{"formula": "RbK4Cl5", "sg": "C2/m", "xc": "r2SCAN+rVV10", "net spin moment [μB per atom]": 0.00}